Ge_Si substitutional impurity at the TiSi(001)∥Si(111) interface, 1.95×10¹⁴/cm²
functional: HSE06
remark: an idealized interface; the same calculation in r2SCAN failed its lab check
ΔΦBn (doped − undoped): -0.01 eV

TaSi2/Si (110), with segregated Te
functional: r2SCAN
interface energy: 1.64 J m⁻²

AuSn4 (001)/TiO2 (110) (P42/mnm) junction
functional: r2SCAN+rVV10
remark: this method failed a lab check: work of separation
ideal work of separation: 0.55 J m⁻²

InTaO4 (−111) (wolframite structure) covered by Ni (111)
functional: r2SCAN+rVV10
remark: this method failed a lab check: a work of adhesion's change between two substrates
ideal work of separation: 1.60 J m⁻²
interfacial work of adhesion (bounded above by 2γ of the metal): 1.60 J m⁻²
contact angle: 111 deg